DFT results

Within r2SCAN + spin-orbit coupling + Boltzmann transport with a constant mean free path, ZrCuSiAs (P4/nmm) (r2SCAN structure) (remark: the same calculation in r2SCAN missed its lab check; a component's sign depends on the scattering that is assumed; so anisotropic that a polycrystal's value can lie far from the mean) is found to have a weak-field ordinary Hall coefficient at 295 K with the magnetic field along the a axis of -9.68 ×10⁻¹⁰ m³/C, a low-field ordinary Hall coeff. (295 K, B ∥ c, n-type negative) of -0.983 ×10⁻¹⁰ m³/C and an ordinary RH at 295 K (low-field limit, directional average, negative if electron-like) of -6.78 ×10⁻¹⁰ m³/C.

LuNiGe (Pnma) (r2SCAN structure, axes b < a < c) was studied in PBEsol + Boltzmann transport with a constant relaxation time (remark: the same calculation in r2SCAN missed its lab check on Hall coefficients for a constant mean free path; so anisotropic that a polycrystal's value can lie far from the mean), where its weak-field ordinary Hall coefficient at 295 K with the magnetic field along the a axis equals 5.87 ×10⁻¹⁰ m³/C, its low-field Hall coefficient R0 for H ∥ b at T = 295 K equals 0.578 ×10⁻¹⁰ m³/C, its low-field ordinary Hall coeff. (295 K, B ∥ c, n-type negative) equals 2.80 ×10⁻¹⁰ m³/C and its ordinary RH at 295 K (low-field limit, directional average, negative if electron-like) equals 3.08 ×10⁻¹⁰ m³/C.

Pt₃Bi₂S₂ (I2₁3) (r2SCAN structure) was studied in PBEsol + Boltzmann transport with a constant mean free path (remark: the same calculation in r2SCAN missed its lab check), where its low-field ordinary Hall constant at 295 K (positive if hole-like) equals 2.00 ×10⁻¹⁰ m³/C.

Within HSE06 + Boltzmann transport with a constant relaxation time, Zr₂Ni₇ (C2/m) (r2SCAN structure, axes a < c < b) (remark: the same calculation in r2SCAN missed its lab check on Hall coefficients for a constant mean free path) is found to have an ordinary RH at 295 K (low-field limit, directional average, negative if electron-like) of 1.59 ×10⁻¹⁰ m³/C.

BaMgSi (P4/nmm) (r2SCAN structure) was studied in r2SCAN + Boltzmann transport with a constant relaxation time (remark: this method missed its lab check on Hall coefficients for a constant mean free path; its Fermi surface is small, so slight doping could change this greatly; the mean Hall coefficient's sign depends on the scattering that is assumed; so anisotropic that a polycrystal's value can lie far from the mean), where its weak-field ordinary Hall coefficient at 295 K with the magnetic field along the a axis equals -32.8 ×10⁻¹⁰ m³/C, its low-field ordinary Hall coeff. (295 K, B ∥ c, n-type negative) equals -28.9 ×10⁻¹⁰ m³/C and its ordinary RH at 295 K (low-field limit, directional average, negative if electron-like) equals -31.5 ×10⁻¹⁰ m³/C.

La₁₀Si₈O₃ (P6/mmm) (r2SCAN structure) was studied in PBEsol + Boltzmann transport with a constant relaxation time (remark: the same calculation in r2SCAN missed its lab check on Hall coefficients for a constant mean free path), where its weak-field ordinary Hall coefficient at 295 K with the magnetic field along the a axis equals -2.86 ×10⁻¹⁰ m³/C, its low-field ordinary Hall coeff. (295 K, B ∥ c, n-type negative) equals 1.36 ×10⁻¹⁰ m³/C and its ordinary RH at 295 K (low-field limit, directional average, negative if electron-like) equals -1.45 ×10⁻¹⁰ m³/C.

Within r2SCAN + spin-orbit coupling + Boltzmann transport with a constant mean free path, LiLaGe₂ (Pnma) (r2SCAN structure, axes b < a < c) (remark: the same calculation in r2SCAN missed its lab check; so anisotropic that a polycrystal's value can lie far from the mean) is found to have a weak-field ordinary Hall coefficient at 295 K with the magnetic field along the a axis of 0.944 ×10⁻¹⁰ m³/C, a low-field Hall coefficient R0 for H ∥ b at T = 295 K of -9.49 ×10⁻¹⁰ m³/C, a low-field ordinary Hall coeff. (295 K, B ∥ c, n-type negative) of 1.49 ×10⁻¹⁰ m³/C and an ordinary RH at 295 K (low-field limit, directional average, negative if electron-like) of -2.35 ×10⁻¹⁰ m³/C.

Within r2SCAN + spin-orbit coupling + Boltzmann transport with a constant mean free path, C54 TiGe₂ (Fddd) (r2SCAN structure, axes a < b < c) (remark: the same calculation in r2SCAN missed its lab check; the mean Hall coefficient's sign depends on the scattering that is assumed) is found to have a weak-field ordinary Hall coefficient at 295 K with the magnetic field along the a axis of 2.25 ×10⁻¹⁰ m³/C, a low-field Hall coefficient R0 for H ∥ b at T = 295 K of 1.77 ×10⁻¹⁰ m³/C, a low-field ordinary Hall coeff. (295 K, B ∥ c, n-type negative) of 0.959 ×10⁻¹⁰ m³/C and an ordinary RH at 295 K (low-field limit, directional average, negative if electron-like) of 1.66 ×10⁻¹⁰ m³/C.

Within LAK + Boltzmann transport with a constant mean free path, CaGa₂Al₂ (I4/mmm) (r2SCAN structure) (remark: the same calculation in r2SCAN missed its lab check; the mean Hall coefficient's sign depends on the scattering that is assumed; so anisotropic that a polycrystal's value can lie far from the mean) is found to have a weak-field ordinary Hall coefficient at 295 K with the magnetic field along the a axis of 1.34 ×10⁻¹⁰ m³/C, a low-field ordinary Hall coeff. (295 K, B ∥ c, n-type negative) of -2.59 ×10⁻¹⁰ m³/C and an ordinary RH at 295 K (low-field limit, directional average, negative if electron-like) of 0.032 ×10⁻¹⁰ m³/C.

Within PBEsol + Boltzmann transport with a constant relaxation time, C15 YPt₂ (r2SCAN structure) (remark: the same calculation in r2SCAN missed its lab check on Hall coefficients for a constant mean free path) is found to have a low-field ordinary Hall constant at 295 K (positive if hole-like) of 7.80 ×10⁻¹⁰ m³/C.

Within HSE06 + Boltzmann transport with a constant relaxation time, WCoP (Pnma) (r2SCAN structure, axes b < a < c) (remark: the same calculation in r2SCAN missed its lab check on Hall coefficients for a constant mean free path; the mean Hall coefficient's sign depends on the scattering that is assumed; so anisotropic that a polycrystal's value can lie far from the mean) is found to have a weak-field ordinary Hall coefficient at 295 K with the magnetic field along the a axis of 6.12 ×10⁻¹⁰ m³/C, a low-field Hall coefficient R0 for H ∥ b at T = 295 K of -6.99 ×10⁻¹⁰ m³/C, a low-field ordinary Hall coeff. (295 K, B ∥ c, n-type negative) of 5.09 ×10⁻¹⁰ m³/C and an ordinary RH at 295 K (low-field limit, directional average, negative if electron-like) of 1.40 ×10⁻¹⁰ m³/C.

Within r2SCAN + Boltzmann transport with a constant mean free path, HfOsSi (P6̄2m) (r2SCAN structure) (remark: this method missed its lab check; a component's sign depends on the scattering that is assumed; so anisotropic that a polycrystal's value can lie far from the mean) is found to have a weak-field ordinary Hall coefficient at 295 K with the magnetic field along the a axis of -2.46 ×10⁻¹⁰ m³/C, a low-field ordinary Hall coeff. (295 K, B ∥ c, n-type negative) of -12.6 ×10⁻¹⁰ m³/C and an ordinary RH at 295 K (low-field limit, directional average, negative if electron-like) of -5.84 ×10⁻¹⁰ m³/C.